Computed values

V_O–2F complex near the Al2O3/In0.5Ga0.5As(110) interface, on the amorphous Al2O3 side, 0.3 Å from interface 1 between Al2O3 and the top (110) face of In0.5Ga0.5As | HISS (remark: one site in one model; includes a wider rearrangement of the stack; not checked against measurements) | binding energy against dissociation into 2 free F atoms (positive = bound), with charge 0 conserved 9.68 eV | energy gained on binding 2 isolated fluorine atoms, Fermi level at mid-gap of In0.5Ga0.5As 9.68 eV | binding energy relative to 2 free F atoms (positive if bound), Fermi level at the CBM of In0.5Ga0.5As 9.68 eV